Relaxed structures from a DFT study of the etch step (*C)3Si• + PF5(g) → (*C)3SiF + PF4(g) (the dangling bond taking F from PF5) on 4H-SiC(0001), with one H on each top Si atom

They can include metastable forms, forms that only their symmetry keeps from distorting, and reference structures, such as a clean host or a free molecule. Many lattices were held, and may come from another functional. Learned potentials proposed many of the starting structures, and made any amorphous part.

A slab (48 C, 5 F, 23 H, 1 P and 48 Si atoms, net moment 1 μB), relaxed in r2SCAN+rVV10 with the first 36 atoms held:
125
Lattice="10.6518 0 0 -5.3259 9.2248 0 0 0 27.5" pbc="T T F"
H 0 0 6
H 5.326 0 6
H 2.663 1.537 6
H 7.989 1.537 6
H 0 3.075 6
H 5.326 3.075 6
H -2.663 4.612 6
H 2.663 4.612 6
H 0 6.15 6
H 5.326 6.15 6
H -2.663 7.687 6
H 2.663 7.687 6
C 0 0 7.098
C 5.326 0 7.098
C 2.663 1.537 7.098
C 7.989 1.537 7.098
C 0 3.075 7.098
C 5.326 3.075 7.098
C -2.663 4.612 7.098
C 2.663 4.612 7.098
C 0 6.15 7.098
C 5.326 6.15 7.098
C -2.663 7.687 7.098
C 2.663 7.687 7.098
Si 3.551 0 7.729
Si 8.877 0 7.729
Si 0.888 1.537 7.729
Si 6.214 1.537 7.729
Si -1.775 3.075 7.729
Si 3.551 3.075 7.729
Si 0.888 4.612 7.729
Si 6.213 4.612 7.729
Si -1.775 6.15 7.729
Si 3.551 6.15 7.729
Si -4.438 7.687 7.729
Si 0.888 7.687 7.729
C 3.551 0 9.615
C 8.877 0 9.615
C 0.888 1.537 9.615
C 6.214 1.538 9.615
C -1.775 3.075 9.615
C 3.55 3.075 9.615
C 0.887 4.612 9.615
C 6.214 4.612 9.615
C -1.775 6.15 9.615
C 3.55 6.15 9.615
C -4.438 7.687 9.615
C 0.888 7.688 9.615
Si 0 0 10.244
Si 5.326 0 10.244
Si 2.663 1.537 10.243
Si 7.99 1.537 10.243
Si 0 3.074 10.243
Si 5.325 3.075 10.243
Si -2.663 4.612 10.243
Si 2.663 4.612 10.244
Si 5.326 6.149 10.243
Si 0 6.15 10.243
Si -2.662 7.687 10.243
Si 2.663 7.687 10.243
C 0.001 -0.001 12.126
C 5.326 0 12.127
C 2.663 1.537 12.126
C 7.99 1.537 12.125
C 0 3.073 12.125
C 5.325 3.076 12.125
C -2.663 4.612 12.126
C 2.662 4.612 12.126
C 5.325 6.149 12.125
C 0 6.151 12.125
C -2.661 7.688 12.125
C 2.663 7.687 12.125
Si 1.776 0 12.761
Si 7.101 0 12.76
Si -0.887 1.537 12.761
Si 4.438 1.538 12.761
Si 1.775 3.075 12.761
Si 7.1 3.073 12.756
Si -0.886 4.612 12.757
Si 4.438 4.612 12.761
Si 1.775 6.15 12.761
Si -3.552 6.152 12.757
Si -0.887 7.688 12.762
Si 4.438 7.687 12.76
C 1.775 0.001 14.653
C -0.888 1.538 14.653
C 4.438 1.537 14.652
C 1.777 3.074 14.651
C 7.097 3.067 14.652
C -0.879 4.612 14.653
C 4.439 4.612 14.653
C 1.776 6.15 14.652
C -3.555 6.156 14.653
C -0.888 7.687 14.654
C 4.437 7.688 14.65
C 1.775 9.223 14.651
Si -2.662 4.611 15.246
Si 0 0 15.27
Si 5.326 0 15.271
Si 2.663 1.537 15.27
Si 7.989 1.533 15.271
Si 0.004 3.072 15.272
Si 5.323 3.074 15.273
Si 2.663 4.612 15.27
Si 0.002 6.152 15.274
Si 5.322 6.151 15.272
Si -2.663 7.69 15.274
Si 2.663 7.687 15.269
H 5.328 0.002 16.761
H 10.65 -0.001 16.76
H 2.664 1.538 16.76
H 7.984 1.528 16.76
H 0.011 3.071 16.761
H 5.324 3.071 16.762
H 2.664 4.611 16.76
H 0.003 6.149 16.764
H 5.315 6.159 16.76
H -2.664 7.691 16.764
H 2.664 7.688 16.759
F 6.621 4.799 18.745
F -1.851 3.206 18.832
F 6.743 2.713 19.453
P 7.673 3.991 19.533
F -2.047 5.268 19.59
F 7.594 3.965 21.071

A slab (48 C, 5 F, 23 H, 1 P and 48 Si atoms, net moment 1 μB), relaxed in r2SCAN+rVV10 with the first 36 atoms held:
125
Lattice="10.6518 0 0 -5.3259 9.2248 0 0 0 27.5" pbc="T T F"
H 0 0 6
H 5.326 0 6
H 2.663 1.537 6
H 7.989 1.537 6
H 0 3.075 6
H 5.326 3.075 6
H -2.663 4.612 6
H 2.663 4.612 6
H 0 6.15 6
H 5.326 6.15 6
H -2.663 7.687 6
H 2.663 7.687 6
C 0 0 7.098
C 5.326 0 7.098
C 2.663 1.537 7.098
C 7.989 1.537 7.098
C 0 3.075 7.098
C 5.326 3.075 7.098
C -2.663 4.612 7.098
C 2.663 4.612 7.098
C 0 6.15 7.098
C 5.326 6.15 7.098
C -2.663 7.687 7.098
C 2.663 7.687 7.098
Si 3.551 0 7.729
Si 8.877 0 7.729
Si 0.888 1.537 7.729
Si 6.214 1.537 7.729
Si -1.775 3.075 7.729
Si 3.551 3.075 7.729
Si 0.888 4.612 7.729
Si 6.213 4.612 7.729
Si -1.775 6.15 7.729
Si 3.551 6.15 7.729
Si -4.438 7.687 7.729
Si 0.888 7.687 7.729
C 3.551 0 9.615
C 8.877 0 9.615
C 0.888 1.537 9.615
C 6.213 1.537 9.615
C -1.775 3.075 9.615
C 3.55 3.075 9.615
C 0.888 4.612 9.615
C 6.213 4.612 9.615
C -1.775 6.15 9.615
C 3.551 6.15 9.615
C -4.438 7.687 9.615
C 0.888 7.687 9.615
Si 0 0 10.244
Si 5.326 0 10.244
Si 2.663 1.537 10.244
Si 7.989 1.537 10.243
Si 0 3.075 10.243
Si 5.326 3.075 10.243
Si -2.663 4.612 10.243
Si 2.663 4.612 10.244
Si 0 6.15 10.243
Si 5.326 6.15 10.243
Si -2.663 7.688 10.243
Si 2.663 7.687 10.243
C 0 0 12.125
C 5.326 -0.001 12.125
C 2.663 1.537 12.125
C 7.989 1.536 12.125
C 0.001 3.075 12.125
C 5.325 3.074 12.125
C -2.663 4.612 12.126
C 2.663 4.612 12.125
C 0.001 6.15 12.125
C 5.325 6.15 12.125
C -2.663 7.688 12.125
C 2.663 7.687 12.125
Si 1.775 0 12.761
Si -0.888 1.537 12.761
Si 4.438 1.537 12.761
Si 1.776 3.075 12.761
Si 7.1 3.072 12.756
Si -0.884 4.612 12.756
Si 4.438 4.612 12.761
Si 1.776 6.15 12.761
Si -3.552 6.152 12.756
Si -0.888 7.687 12.761
Si 4.438 7.688 12.761
Si 1.775 9.224 12.761
C 1.775 6.149 14.65
C 7.101 0 14.65
C -0.887 1.537 14.651
C 4.439 1.538 14.65
C 1.775 3.075 14.651
C 7.102 3.076 14.651
C -0.89 4.612 14.652
C 4.438 4.612 14.652
C -3.549 6.147 14.652
C -0.888 7.688 14.652
C 4.439 7.687 14.65
C -3.55 9.224 14.651
Si -2.663 4.612 15.21
Si 5.326 0.001 15.272
Si 2.663 1.537 15.27
Si 7.99 1.535 15.273
Si 0.001 3.072 15.271
Si 5.323 3.075 15.273
Si 2.662 4.613 15.272
Si 5.323 6.149 15.273
Si 0.002 6.153 15.274
Si -2.661 7.689 15.274
Si 2.663 7.687 15.27
Si -5.325 9.224 15.271
H 0 0 16.76
H 5.326 0.001 16.761
H 2.663 1.537 16.759
H 7.987 1.531 16.761
H 0.005 3.073 16.76
H 5.321 3.071 16.761
H 2.661 4.613 16.761
F 7.988 4.609 16.826
H 0.007 6.153 16.762
H 5.322 6.155 16.761
H -2.665 7.691 16.762
H 2.663 7.687 16.759
F 7.078 5.547 19.296
F -1.264 5.628 19.32
F 7.267 3.25 19.473
P -2.426 4.54 19.561
F -2.319 4.544 21.106

A slab (48 C, 5 F, 23 H, 1 P and 48 Si atoms, net moment 1 μB), relaxed in r2SCAN+rVV10 with the first 36 atoms held:
125
Lattice="10.6518 0 0 -5.3259 9.2248 0 0 0 27.5" pbc="T T F"
H 0 0 6
H 5.326 0 6
H 2.663 1.537 6
H 7.989 1.537 6
H 0 3.075 6
H 5.326 3.075 6
H -2.663 4.612 6
H 2.663 4.612 6
H 0 6.15 6
H 5.326 6.15 6
H -2.663 7.687 6
H 2.663 7.687 6
C 0 0 7.098
C 5.326 0 7.098
C 2.663 1.537 7.098
C 7.989 1.537 7.098
C 0 3.075 7.098
C 5.326 3.075 7.098
C -2.663 4.612 7.098
C 2.663 4.612 7.098
C 0 6.15 7.098
C 5.326 6.15 7.098
C -2.663 7.687 7.098
C 2.663 7.687 7.098
Si 3.551 0 7.729
Si 8.877 0 7.729
Si 0.888 1.537 7.729
Si 6.214 1.537 7.729
Si -1.775 3.075 7.729
Si 3.551 3.075 7.729
Si 0.888 4.612 7.729
Si 6.213 4.612 7.729
Si -1.775 6.15 7.729
Si 3.551 6.15 7.729
Si -4.438 7.687 7.729
Si 0.888 7.687 7.729
C 3.551 0 9.615
C 8.877 0 9.615
C 0.888 1.537 9.615
C 6.214 1.538 9.616
C -1.775 3.075 9.615
C 3.55 3.075 9.615
C 0.888 4.612 9.615
C 6.214 4.612 9.615
C -1.775 6.15 9.615
C 3.55 6.15 9.615
C -4.438 7.687 9.615
C 0.888 7.688 9.615
Si 0 0 10.244
Si 5.326 0 10.245
Si 2.663 1.538 10.244
Si 7.99 1.537 10.243
Si 0 3.074 10.243
Si 5.326 3.075 10.243
Si -2.663 4.612 10.243
Si 2.663 4.612 10.244
Si 5.326 6.149 10.243
Si 0 6.151 10.243
Si -2.662 7.688 10.243
Si 2.663 7.687 10.243
C 0.001 -0.001 12.127
C 5.327 0.001 12.127
C 2.663 1.538 12.126
C 7.991 1.537 12.126
C 0 3.073 12.125
C 5.325 3.076 12.126
C -2.663 4.612 12.126
C 2.662 4.613 12.127
C 5.325 6.149 12.125
C 0 6.152 12.125
C -2.661 7.688 12.125
C 2.663 7.688 12.126
Si 1.776 0 12.761
Si 7.102 0.001 12.761
Si -0.887 1.537 12.761
Si 4.439 1.538 12.761
Si 1.775 3.075 12.761
Si 7.101 3.074 12.758
Si -0.886 4.613 12.756
Si 4.438 4.612 12.761
Si -3.551 6.152 12.756
Si 1.775 6.15 12.761
Si -0.887 7.688 12.761
Si 4.439 7.687 12.761
C 1.776 0.001 14.652
C 7.102 0 14.652
C -0.887 1.538 14.654
C 4.438 1.537 14.652
C 1.776 3.075 14.652
C 7.097 3.068 14.654
C -0.878 4.613 14.65
C 4.439 4.612 14.654
C -3.555 6.158 14.65
C 1.776 6.15 14.652
C -0.887 7.687 14.653
C 4.438 7.688 14.652
Si -2.661 4.614 15.249
Si 0.001 -0.001 15.27
Si 5.327 0.001 15.271
Si 2.663 1.538 15.269
Si 7.99 1.535 15.274
Si 0.002 3.074 15.272
Si 5.324 3.074 15.274
Si 2.663 4.613 15.27
Si 0.002 6.151 15.272
Si 5.324 6.151 15.272
Si -2.662 7.69 15.272
Si 2.663 7.687 15.269
H 5.328 0.003 16.761
H 2.661 1.537 16.759
H 7.99 1.53 16.764
H 0.002 3.075 16.762
H 5.32 3.072 16.764
H 2.66 4.613 16.761
H 0.004 6.151 16.762
H 5.325 6.152 16.762
H -2.664 7.691 16.762
H 2.664 7.686 16.759
H -5.324 9.221 16.761
F 7.545 3.931 18.565
F 6.715 2.398 19.922
P 7.477 3.721 20.135
F -1.635 3.72 20.199
F 6.697 5.044 20.275
F 7.409 3.513 21.7

A slab (48 C, 5 F, 23 H, 1 P and 48 Si atoms, net moment 1 μB), relaxed in r2SCAN+rVV10 with the first 36 atoms held:
125
Lattice="10.6518 0 0 -5.3259 9.2248 0 0 0 27.5" pbc="T T F"
H 0 0 6
H 5.326 0 6
H 2.663 1.537 6
H 7.989 1.537 6
H 0 3.075 6
H 5.326 3.075 6
H -2.663 4.612 6
H 2.663 4.612 6
H 0 6.15 6
H 5.326 6.15 6
H -2.663 7.687 6
H 2.663 7.687 6
C 0 0 7.098
C 5.326 0 7.098
C 2.663 1.537 7.098
C 7.989 1.537 7.098
C 0 3.075 7.098
C 5.326 3.075 7.098
C -2.663 4.612 7.098
C 2.663 4.612 7.098
C 0 6.15 7.098
C 5.326 6.15 7.098
C -2.663 7.687 7.098
C 2.663 7.687 7.098
Si 3.551 0 7.729
Si 8.877 0 7.729
Si 0.888 1.537 7.729
Si 6.214 1.537 7.729
Si -1.775 3.075 7.729
Si 3.551 3.075 7.729
Si 0.888 4.612 7.729
Si 6.213 4.612 7.729
Si -1.775 6.15 7.729
Si 3.551 6.15 7.729
Si -4.438 7.687 7.729
Si 0.888 7.687 7.729
C 3.551 0 9.615
C 8.877 -0.001 9.615
C 0.888 1.537 9.615
C 6.214 1.538 9.616
C -1.775 3.075 9.614
C 3.55 3.075 9.615
C 0.887 4.613 9.615
C 6.214 4.612 9.615
C -1.775 6.15 9.615
C 3.55 6.15 9.615
C -4.438 7.687 9.615
C 0.888 7.688 9.615
Si 0 0 10.244
Si 5.326 0 10.245
Si 2.663 1.538 10.244
Si 7.99 1.537 10.243
Si 0 3.074 10.243
Si 5.325 3.076 10.243
Si -2.663 4.612 10.243
Si 2.663 4.612 10.245
Si 5.326 6.149 10.243
Si 0 6.151 10.244
Si -2.662 7.687 10.243
Si 2.663 7.687 10.244
C 0 -0.001 12.127
C 5.326 0.001 12.128
C 2.663 1.538 12.126
C 7.99 1.538 12.125
C -0.001 3.074 12.125
C 5.325 3.076 12.125
C -2.663 4.612 12.127
C 2.662 4.613 12.128
C 5.325 6.149 12.125
C -0.001 6.151 12.126
C -2.661 7.687 12.125
C 2.663 7.687 12.126
Si 1.776 0 12.761
Si 7.102 0.001 12.762
Si -0.888 1.538 12.76
Si 4.438 1.539 12.763
Si 1.774 3.075 12.762
Si 7.1 3.074 12.758
Si -0.886 4.612 12.758
Si 4.438 4.612 12.762
Si -3.551 6.151 12.757
Si 1.774 6.15 12.763
Si -0.888 7.688 12.762
Si 4.438 7.687 12.761
C 1.775 0.001 14.652
C 7.101 -0.001 14.654
C -0.888 1.538 14.651
C 4.437 1.537 14.654
C 1.776 3.074 14.653
C 7.097 3.068 14.653
C -0.88 4.612 14.654
C 4.438 4.613 14.653
C -3.555 6.156 14.653
C 1.775 6.151 14.654
C -0.888 7.687 14.654
C 4.437 7.688 14.652
Si -0.001 0.001 15.269
Si 5.326 0 15.273
Si 2.663 1.537 15.273
Si 7.99 1.535 15.274
Si 0.002 3.073 15.274
Si 5.324 3.075 15.276
Si -2.663 4.612 15.251
Si 2.662 4.613 15.272
Si 0.001 6.152 15.276
Si 5.323 6.151 15.271
Si -2.663 7.69 15.272
Si 2.663 7.688 15.272
H -0.002 0.005 16.757
H 2.661 1.536 16.763
H 7.993 1.534 16.764
H 0.002 3.068 16.764
H 5.323 3.077 16.766
H 2.662 4.613 16.761
H 0 6.152 16.766
H 5.316 6.152 16.762
H -2.662 7.695 16.763
H 2.664 7.688 16.762
H -0.001 9.223 16.763
F 7.285 5.733 18.918
F 5.885 8.02 19.101
F 5.248 6.001 19.727
P 6.598 6.825 19.766
F -2.703 7.648 19.794
F 6.621 6.725 21.304

A slab (48 C, 5 F, 23 H, 1 P and 48 Si atoms, net moment 1 μB), relaxed in r2SCAN+rVV10 with the first 36 atoms held:
125
Lattice="10.6518 0 0 -5.3259 9.2248 0 0 0 27.5" pbc="T T F"
H 0 0 6
H 5.326 0 6
H 2.663 1.537 6
H 7.989 1.537 6
H 0 3.075 6
H 5.326 3.075 6
H -2.663 4.612 6
H 2.663 4.612 6
H 0 6.15 6
H 5.326 6.15 6
H -2.663 7.687 6
H 2.663 7.687 6
C 0 0 7.098
C 5.326 0 7.098
C 2.663 1.537 7.098
C 7.989 1.537 7.098
C 0 3.075 7.098
C 5.326 3.075 7.098
C -2.663 4.612 7.098
C 2.663 4.612 7.098
C 0 6.15 7.098
C 5.326 6.15 7.098
C -2.663 7.687 7.098
C 2.663 7.687 7.098
Si 3.551 0 7.729
Si 8.877 0 7.729
Si 0.888 1.537 7.729
Si 6.214 1.537 7.729
Si -1.775 3.075 7.729
Si 3.551 3.075 7.729
Si 0.888 4.612 7.729
Si 6.213 4.612 7.729
Si -1.775 6.15 7.729
Si 3.551 6.15 7.729
Si -4.438 7.687 7.729
Si 0.888 7.687 7.729
C 3.551 0 9.615
C 8.877 -0.001 9.615
C 0.888 1.537 9.615
C 6.214 1.538 9.616
C -1.775 3.075 9.614
C 3.55 3.075 9.615
C 0.887 4.612 9.616
C 6.214 4.612 9.615
C -1.775 6.15 9.615
C 3.55 6.15 9.615
C -4.438 7.687 9.616
C 0.888 7.688 9.615
Si 0 0 10.245
Si 5.326 0 10.245
Si 2.663 1.537 10.244
Si 7.99 1.537 10.243
Si -0.001 3.074 10.243
Si 5.325 3.076 10.243
Si -2.663 4.612 10.243
Si 2.663 4.612 10.245
Si 5.325 6.149 10.243
Si 0 6.151 10.243
Si -2.662 7.687 10.243
Si 2.663 7.687 10.244
C 5.326 0.001 12.128
C 2.663 1.538 12.127
C 7.991 1.537 12.125
C -0.001 3.073 12.125
C 5.325 3.076 12.125
C -2.663 4.612 12.126
C 2.662 4.612 12.128
C 5.325 6.148 12.125
C -0.001 6.151 12.125
C -2.661 7.688 12.125
C 2.663 7.687 12.126
C -5.325 9.224 12.128
Si 1.776 -0.001 12.762
Si 7.102 0.001 12.762
Si -0.888 1.537 12.761
Si 4.438 1.539 12.762
Si 1.774 3.075 12.762
Si 7.1 3.074 12.757
Si -0.886 4.612 12.757
Si 4.438 4.613 12.761
Si -3.551 6.151 12.757
Si 1.774 6.15 12.762
Si -0.887 7.688 12.761
Si 4.439 7.686 12.762
C 1.776 0.001 14.654
C 7.102 0 14.653
C -0.888 1.538 14.653
C 4.437 1.538 14.654
C 1.776 3.074 14.653
C 7.097 3.068 14.651
C -0.879 4.612 14.651
C 4.438 4.613 14.654
C -3.555 6.157 14.652
C 1.775 6.151 14.653
C -0.888 7.687 14.654
C 4.438 7.687 14.654
Si 0 0 15.27
Si 5.326 0 15.27
Si 2.663 1.538 15.271
Si 7.99 1.536 15.273
Si 0.001 3.074 15.274
Si 5.324 3.075 15.274
Si -2.663 4.612 15.25
Si 2.662 4.613 15.27
Si 0.001 6.151 15.274
Si 5.324 6.15 15.274
Si -2.662 7.689 15.274
Si 2.663 7.687 15.271
H -0.001 0.001 16.761
H 5.327 0 16.761
H 2.663 1.539 16.762
H 7.991 1.535 16.763
H 0.002 3.072 16.764
H 5.322 3.075 16.764
H 2.662 4.612 16.76
H 0.002 6.152 16.764
H 5.322 6.15 16.764
H -2.661 7.69 16.764
H 2.662 7.687 16.762
F -2.508 4.678 18.727
F -1.674 3.306 20.246
P -2.469 4.625 20.311
F 6.641 4.595 20.345
F -1.722 5.973 20.335
F -2.431 4.574 21.89
